| compound | case | functional | remark | energy of the conduction valley at K relative to the band edge (undoped host) [eV] | change on doping in the energy of the conduction valley at K relative to the band edge [eV] |
|---|---|---|---|---|---|
| 2H-MoS₂ (P63/mmc) substitutionally doped with fluorine to 3.7×10²⁰ cm⁻³ (1% of the sulfur sites) | bulk layered crystal, periodic array of neutral dopants, at the undoped r2SCAN+rVV10 lattice, site symmetry m, no spin-orbit coupling | LAK on r2SCAN+rVV10 geometries | not checked against measurements; another form is close in energy, and other methods may prefer it | 0.039 | -0.013 |